First-principles data

Task: estimate the r2SCAN meta-GGA result for V$_4$GeC$_2$ [#63].
Answer: first-neighbor distance r(V–C) 2.01 Å and first-neighbor distance r(V–Ge) 2.45 Å

Q: What does r2SCAN meta-GGA give for Sc4Mn4Si7 [I4/mmm]?
A: The shortest Si–Si distance is 2.37 Å, the first-neighbor distance r(Mn–Si) is 2.44 Å and the first-neighbor distance r(Sc–Si) is 2.74 Å.

Task: estimate the r2SCAN+rVV10 result for BiLaTe [#62].
Answer: shortest Bi–Bi distance 3.03 Å and first-neighbor distance r(La–Te) 3.29 Å

Q: What does r2SCAN+rVV10 give for EuLiBr$_4$ [#88]?
A: The first-neighbor distance r(Li–Br) is 2.52 Å and the first-neighbor distance r(Eu–Br) is 2.99 Å.

Q: What does r2SCAN meta-GGA give for Al$_2$Au$_4$Pu$_3$ [#12]?
A: The first-neighbor distance r(Au–Al) is 2.59 Å and the first-neighbor distance r(Pu–Au) is 3.06 Å.

Task: estimate the r2SCAN meta-GGA result for Pt$_3$NiSc$_2$Si$_4$ [#115].
Answer: first-neighbor distance r(Pt–Si) 2.36 Å, first-neighbor distance r(Ni–Si) 2.40 Å and first-neighbor distance r(Sc–Si) 2.90 Å

Q: What does r2SCAN+rVV10 give for C$_6$H$_9$Cl$_3$O [#14]?
A: The first-neighbor distance r(C–H) is 1.09 Å, the first-neighbor distance r(C–O) is 1.22 Å and the first-neighbor distance r(C–Cl) is 1.77 Å.

Q: What does r2SCAN meta-GGA give for AuHf$_2$P [#166]?
A: The first-neighbor distance r(Hf–P) is 2.55 Å and the first-neighbor distance r(Hf–Au) is 2.87 Å.

Q: What does r2SCAN+rVV10 give for Ra(OH)$_2$·H$_2$O [#26]?
A: The first-neighbor distance r(O–H) is 0.97 Å and the first-neighbor distance r(Ra–O) is 2.86 Å.

Task: estimate the r2SCAN+rVV10 result for SnAu$_2$BaSe$_3$S [#1].
Answer: first-neighbor distance r(Au–S) 2.33 Å, first-neighbor distance r(Sn–S) 2.43 Å, first-neighbor distance r(Au–Se) 2.44 Å and first-neighbor distance r(Ba–S) 3.33 Å

Q: What does r2SCAN meta-GGA give for Pd6AuGe [P4/mmm]?
A: The first-neighbor distance r(Pd–Ge) is 2.68 Å, the shortest Pd–Pd distance is 2.68 Å and the first-neighbor distance r(Pd–Au) is 2.81 Å.

Task: estimate the r2SCAN meta-GGA result for HfNi$_2$Si [#194].
Answer: first-neighbor distance r(Ni–Si) 2.36 Å and first-neighbor distance r(Ni–Hf) 2.64 Å

Q: What does r2SCAN meta-GGA give for Ga$_2$Pd$_4$ZrSc [#187]?
A: The first-neighbor distance r(Pd–Ga) is 2.57 Å, the first-neighbor distance r(Zr–Pd) is 2.84 Å and the first-neighbor distance r(Sc–Pd) is 2.85 Å.

Q: What does r2SCAN+rVV10 give for V$_5$Te$_8$ [#164]?
A: The first-neighbor distance r(V–Te) is 2.74 Å.

Task: estimate the r2SCAN meta-GGA result for HfMnCsS$_3$ [#63].
Answer: first-neighbor distance r(Mn–S) 2.32 Å, first-neighbor distance r(Hf–S) 2.61 Å and first-neighbor distance r(Cs–S) 3.49 Å

Task: estimate the r2SCAN meta-GGA result for LaHPo [#187].
Answer: first-neighbor distance r(La–H) 2.48 Å and first-neighbor distance r(H–Po) 3.37 Å